Calculations on n-type conduction in HfO3Zn (R-3c) with HSE06 + spin-orbit coupling yield a peak thermoelectric power factor per relaxation time at 300 K of 2.7 ×10¹⁰ W/(m K² s), a peak thermoelectric power factor per relaxation time at 600 K of 7.3 ×10¹⁰ W/(m K² s) and a peak thermoelectric power factor per relaxation time at 900 K of 13 ×10¹⁰ W/(m K² s).

With r2SCAN + spin-orbit coupling, we obtain for p-type transport in Hf2PdRuSb2 (I-42d) (remark: The undoped crystal's own electrons and holes change the coefficient by 10 μV/K or more up to 10¹⁸ per cm³ at 900 K, and the second set's often at heavier doping and lower temperature too. Those values hang on the gap, and on giving electrons and holes the same relaxation time. HSE06 gives these bands a gap of 1.12 eV) a peak thermoelectric power factor per relaxation time at 300 K of 16 ×10¹⁰ W/(m K² s), a peak thermoelectric power factor per relaxation time at 600 K of 52 ×10¹⁰ W/(m K² s) and a peak thermoelectric power factor per relaxation time at 900 K of 82 ×10¹⁰ W/(m K² s).

With r2SCAN + spin-orbit coupling, we obtain for p-type transport in Ag5F2S4V (Amm2) (remark: The undoped crystal's own electrons and holes change the coefficient by 10 μV/K or more up to 10¹⁹ per cm³ at 600 K and up to 10²⁰ at 900 K, and the second set's often at heavier doping and lower temperature too. Those values hang on the gap, and on giving electrons and holes the same relaxation time. r2SCAN usually makes a gap too narrow. HSE06 gives these bands a gap of 1.10 eV) a peak thermoelectric power factor per relaxation time at 300 K of 19 ×10¹⁰ W/(m K² s), a peak thermoelectric power factor per relaxation time at 600 K of 39 ×10¹⁰ W/(m K² s) and a peak thermoelectric power factor per relaxation time at 900 K of 56 ×10¹⁰ W/(m K² s).

With HSE06 + spin-orbit coupling, we obtain for p-type transport in Ge2S6Si (Ibam) a peak thermoelectric power factor per relaxation time at 300 K of 6.9 ×10¹⁰ W/(m K² s), a peak thermoelectric power factor per relaxation time at 600 K of 17 ×10¹⁰ W/(m K² s) and a peak thermoelectric power factor per relaxation time at 900 K of 23 ×10¹⁰ W/(m K² s).

With HSE06 + spin-orbit coupling, we obtain for n-type conduction in Pt2Se3Te (C2/m) a maximum PF/τ at 300 K with a Seebeck coefficient of at least 100 μV/K in magnitude of 9.1 ×10¹⁰ W/(m K² s).

With HSE06 + spin-orbit coupling, we obtain for n-type conduction in CaSe3Sn2 (Immm) a maximum PF/τ at 300 K with a Seebeck coefficient of at least 100 μV/K in magnitude of 12 ×10¹⁰ W/(m K² s).

Calculations on p-type transport in Hg4SeTe3 (Pmn21) with HSE06 + spin-orbit coupling yield a maximum PF/τ at 300 K with a Seebeck coefficient of at least 100 μV/K in magnitude of 3.3 ×10¹⁰ W/(m K² s).

With r2SCAN + spin-orbit coupling, we obtain for p-type transport in CdSb4Sn2Zn (I-4) (remark: The undoped crystal's own electrons and holes change the coefficient by 10 μV/K or more up to 10¹⁹ per cm³ at 300 K, up to 10¹⁹ at 600 K and up to 10²⁰ at 900 K, and the second set's often at heavier doping and lower temperature too. Those values, of which some even have their sign reversed, hang on the gap, and on giving electrons and holes the same relaxation time. r2SCAN usually makes a gap too narrow) a peak thermoelectric power factor per relaxation time at 300 K of 4.3 ×10¹⁰ W/(m K² s), a peak thermoelectric power factor per relaxation time at 600 K of 17 ×10¹⁰ W/(m K² s) and a peak thermoelectric power factor per relaxation time at 900 K of 36 ×10¹⁰ W/(m K² s).

Calculations on n-type conduction in delta1-LiO4PZn with HSE06 + spin-orbit coupling yield a peak thermoelectric power factor per relaxation time at 300 K of 3.0 ×10¹⁰ W/(m K² s), a peak thermoelectric power factor per relaxation time at 600 K of 8.4 ×10¹⁰ W/(m K² s) and a peak thermoelectric power factor per relaxation time at 900 K of 16 ×10¹⁰ W/(m K² s).

Calculations on n-type conduction in Bi2Mg6NP (Fm-3m) with r2SCAN + spin-orbit coupling (remark: The undoped crystal's own electrons and holes change the coefficient by 10 μV/K or more up to 10¹⁸ per cm³ at 900 K, and the second set's often at heavier doping and lower temperature too. Those values hang on the gap, and on giving electrons and holes the same relaxation time. r2SCAN usually makes a gap too narrow. HSE06 gives these bands a gap of 0.61 eV) yield a peak thermoelectric power factor per relaxation time at 300 K of 8.0 ×10¹⁰ W/(m K² s), a peak thermoelectric power factor per relaxation time at 600 K of 28 ×10¹⁰ W/(m K² s) and a peak thermoelectric power factor per relaxation time at 900 K of 55 ×10¹⁰ W/(m K² s).

With HSE06 + spin-orbit coupling, we obtain for electrons in Ca2GeS4 (Pnma) a peak thermoelectric power factor per relaxation time at 300 K of 8.7 ×10¹⁰ W/(m K² s), a peak thermoelectric power factor per relaxation time at 600 K of 18 ×10¹⁰ W/(m K² s) and a peak thermoelectric power factor per relaxation time at 900 K of 25 ×10¹⁰ W/(m K² s).

With r2SCAN + spin-orbit coupling, we obtain for n-type conduction in F2O3Sr2Ti (P4/nmm) a peak thermoelectric power factor per relaxation time at 300 K of 7.3 ×10¹⁰ W/(m K² s), a peak thermoelectric power factor per relaxation time at 600 K of 14 ×10¹⁰ W/(m K² s) and a peak thermoelectric power factor per relaxation time at 900 K of 20 ×10¹⁰ W/(m K² s).

With r2SCAN + spin-orbit coupling, we obtain for n-type conduction in Ca2NO3P (Pnma) a peak thermoelectric power factor per relaxation time at 300 K of 9.3 ×10¹⁰ W/(m K² s), a peak thermoelectric power factor per relaxation time at 600 K of 22 ×10¹⁰ W/(m K² s) and a peak thermoelectric power factor per relaxation time at 900 K of 33 ×10¹⁰ W/(m K² s).

Calculations on p-type transport in AgOPTh (P4/nmm) with r2SCAN + spin-orbit coupling (remark: The undoped crystal's own electrons and holes change the coefficient by 10 μV/K or more up to 10¹⁸ per cm³ at 300 K, up to 10¹⁹ at 600 K and up to 10¹⁹ at 900 K, and the second set's often at heavier doping and lower temperature too. Those values hang on the gap, and on giving electrons and holes the same relaxation time. r2SCAN usually makes a gap too narrow. HSE06 gives these bands a gap of 0.30 eV) yield a maximum PF/τ at 300 K with a Seebeck coefficient of at least 100 μV/K in magnitude of 2.1 ×10¹⁰ W/(m K² s) and a maximum PF/τ at 600 K with a Seebeck coefficient of at least 100 μV/K in magnitude of 12 ×10¹⁰ W/(m K² s).

With r2SCAN + spin-orbit coupling, we obtain for n-type conduction in Ba3Ga3NbO14Si2 (P321) a peak thermoelectric power factor per relaxation time at 300 K of 11 ×10¹⁰ W/(m K² s), a peak thermoelectric power factor per relaxation time at 600 K of 20 ×10¹⁰ W/(m K² s) and a peak thermoelectric power factor per relaxation time at 900 K of 22 ×10¹⁰ W/(m K² s).

Calculations on holes in alpha-GeSe (Pnma) with r2SCAN + spin-orbit coupling (remark: The undoped crystal's own electrons and holes change the coefficient by 10 μV/K or more up to 10¹⁸ per cm³ at 900 K, and the second set's often at heavier doping and lower temperature too. Those values hang on the gap, and on giving electrons and holes the same relaxation time. r2SCAN usually makes a gap too narrow. HSE06 gives these bands a gap of 1.34 eV) yield a peak thermoelectric power factor per relaxation time at 300 K of 11 ×10¹⁰ W/(m K² s), a peak thermoelectric power factor per relaxation time at 600 K of 33 ×10¹⁰ W/(m K² s) and a peak thermoelectric power factor per relaxation time at 900 K of 53 ×10¹⁰ W/(m K² s).